Compound & Symmetry & System & Method & Result \\
\hline
CsCl-type CaHg & Pm-3m & - & r2SCAN & transition temperature T$_{c}$ calculated with μ* set to 0.10 0.24 K; transition temperature T$_{c}$ calculated with μ* set to 0.16 0.00 K \\
PSY & Pnma & calculated at 300 K & r2SCAN & lattice thermal conductivity κ$_{L}$ in the a direction 7.1 W/m-K; κ$_{lat}$ (b axis) 8.8 W/m-K; c-axis lattice thermal conductivity 3.6 W/m-K \\
barium pyroarsenate (Ba$_{2}$As$_{2}$O$_{7}$) & P-1 & - & r2SCAN & clamped-ion dielectric permittivity ε(∞) 2.99; ionic dielectric constant 6.23; RI 1.73; birefringence Δn 0.037; sub-bandgap reflectance 0.071; electronic polarisability 17.4 Å³ per formula unit \\
MnS$_{3}$Ti & R-3 & - & r2SCAN and HSE06 & total (electronic + ionic) dielectric constant 40 \\
Cs$_{2}$Pt$_{3}$Se$_{4}$ & Fmmm & electron carriers & HSE06 with spin–orbit coupling & maximum PF/τ at 300 K 22 ×10¹⁰ W/(m K² s); maximum PF/τ at 600 K 39 ×10¹⁰ W/(m K² s); maximum PF/τ at 900 K 44 ×10¹⁰ W/(m K² s) \\
CdZnS2 & Cm & at 300 K & r2SCAN & lattice thermal conductivity 9.1 W/m-K; lattice thermal conductivity κ$_{pure}$ of isotopically pure material 9.5 W/m-K; phonon thermal conductivity κ$_{ph}$ in grains of size 100 nm 4.2 W/m-K; lattice thermal diffusivity α$_{L}$ 5.4 mm²/s; C$_{V}$/V 1.70 MJ/(m³ K); heat-capacity-weighted relative anharmonic linewidth (% of phonon frequency) 1.3 \\
AuPS2 & Pm & - & r2SCAN+rVV10 & mean on-site interatomic force constant (IFC) for Au 131 N/m; mean on-site interatomic force constant (IFC) for P 301 N/m; mean on-site interatomic force constant (IFC) for S 160 N/m \\
NaBH4 & P42/nmc & electrons & r2SCAN with spin–orbit coupling & maximum PF/τ at 300 K 14 ×10¹⁰ W/(m K² s); maximum PF/τ at 600 K 46 ×10¹⁰ W/(m K² s); maximum PF/τ at 900 K 87 ×10¹⁰ W/(m K² s) \\